Calculated properties

Sr4Ag (I4/m), (001) surface, 8.1 Å film by rev-vdW-DF2 (remark: doubtful: it includes the strain energy of another functional's geometry) => surface energy 0.5 J/m2
NaHClBr(010) surface (No. 8), 4.4 Å thick film by PBEsol+D3(BJ) (remark: doubtful: it includes the strain energy of another functional's geometry) => surface energy 0.2 J/m2
Ba-Ir-Ga compound BaIrGa2 (No. 166), (10-10) slab, 12.3 Å thick film by r2SCAN => surface energy 1.1 J/m2
Ta4WRu (P4/mmm), (110) surface, 4.5 Å film by r2SCAN => surface energy 2.9 J/m2
La-Co-Au compound La5CoAu2 (No. 55), (010) slab, 18.6 Å thick film by r2SCAN+rVV10 => surface energy 1.0 J/m2
Ca-Ni-Ga compound CaNiGa4 (No. 51), (001) slab, 13.6 Å thick film by HSE06 (remark: doubtful: it includes the strain energy of another functional's geometry) => surface energy 0.7 J/m2
ZrV4Ru5 (P4/mmm), (110) surface, 4.2 Å film by GAM (remark: doubtful: it includes the strain energy of another functional's geometry) => surface energy 2.6 J/m2
Nb-Ni-Sn compound NbNiSn (No. 216), (110) slab, 10.5 Å thick film by mBEEF (remark: doubtful: it includes the strain energy of another functional's geometry) => surface energy 1.5 J/m2